Calculated properties

wurtzite AlN (P63mc), interstitial H, in its lowest form at each charge
functional: DFT-r2SCAN
remark: not checked against measurements
relaxation volume (charge -1, Fermi level at the valence band top): 3.9 Å³
relaxation volume (charge -1, Fermi level at the conduction band bottom): -2.8 Å³
slope of the formation energy with tensile biaxial strain in the (001) plane (charge -1, Fermi level at the valence band top): -120 meV/%
slope of the formation energy with tensile strain under uniaxial stress along [100] (charge -1, Fermi level at the valence band top): -43 meV/%